uncovered (111) face of iridium, band of the antisymmetric C-H stretch of CH3 bonded to Al (2 modes per cell) at the reacting site before the step Cl* + AlMe2* → AlMe2Cl (earlier: AlMe2Cl monomer dissociates at its bond to Cl), simulation cell of 1.0 nm² by r²SCAN+rVV10 -> mean length of the stretching bonds 1.094 Å, Cartesian force constant between the bond's two atoms (along the bond) 30.1 eV/Å²